Simulation summary

With rev-vdW-DF2//r2SCAN+rVV10, we obtain for the etch step (*O)3Si(CH3) + HCl(g) → (*O)2SiCl(CH3) + *OH (HCl breaking the Si-O back bond) on OH-terminated SiO$_{2}$(101) (α-cristobalite, single silanols, 4.9 OH nm⁻²) (cell area 1.63 nm²) (remark: r2SCAN+rVV10 missed its lab check on barriers) an activation barrier (from the adsorbed state) of 1.70 eV, a transition-state energy (relative to the separated reactants) of 1.25 eV and a reverse barrier of 1.11 eV.